Crystal, Symmetry, System, Functional, Valence band maximum below the vacuum level [eV]
orthorhombic MgHg2SSe2(010) surface, Cmc21, t_film = 3.6 Å, HLE16, 7.0